Simulation summary

V4Nb (R-3m) / PBEsol (remark: doubtful) / electrical resistivity at 300 K 41.4 micro-ohm cm
Hf2SnN (P63/mmc), on the lattice of Ti2SnN / r2SCAN / electrical resistivity at 300 K 11.5 micro-ohm cm
NbTa (Cmmm) / PBEsol / electrical resistivity at 300 K 15.4 micro-ohm cm; vs measured: Nb0.5Ta0.5 (alloy, Im-3m): resistivity = 16.66 μΩ cm (300 K, drawn wire)
AgInSn (Pmc21) / PBEsol / electrical resistivity at 300 K 21.4 micro-ohm cm
Ti2TaMo3 (Cmm2) / PBEsol / electrical resistivity at 300 K 24.6 micro-ohm cm
Ru5Pt (P-6m2) / r2SCAN / electrical resistivity at 300 K 11.0 micro-ohm cm
ZrTiSn (P4/nmm) / PBEsol / electrical resistivity at 300 K 40.4 micro-ohm cm
Ta2PtAl3 (P63/mmc) / r2SCAN / electrical resistivity at 300 K 20.5 micro-ohm cm